Compound & Space group & System & Functional & Remark & ⁶⁷Zn quadrupolar coupling constant C$_{Q}$ [MHz] & Atomic spin population (Voronoi partitioning) [electrons] \\
\hline
Si-I & - & complex of a B substitutional and a Zn substitutional (B$_{Si}$–Zn$_{Si}$), charge 0, spin 1/2, about Cs symmetry, nucleus: Zn with 3 Si at 2.34 to 2.42 Å, part of the defect, 2.42 Å from the atom with the most spin & PBEsol on HSE06 geometries & the ground state is unsure; probably depends on the cell's size & 48.7 & 0.079 \\
monoclinic InGaZnO$_{4}$ & P2/m & complex of a Hf-for-In substitution and interstitial O (Hf$_{In}$–O$_{i}$), Ga and Zn ordered in rows, charge 0, spin 1/2, on the In site with 6 O at a mean 2.19 Å, about Cs symmetry, nucleus: Zn with 6 O at 2.02 to 2.26 Å, 2.07 Å from the atom with the most spin & DD-PBE0 on HSE06 geometries & this charge is never the stable one & 15.1 & -0.005 \\